ordered Zr0.5Ti0.5SiO4 (space group I-4) was studied in optB88-vdW (remark: doubtful: it includes the strain energy of another functional's geometry), where its mixing energy relative to ZrSiO4 and TiSiO4 in the I41/a structure equals 17.12 meV atom⁻¹.